Simulation summary

Calculations on LaNiInRuO6 (C2) with r2SCAN+U yield a V/N of 14.0 A^3/atom.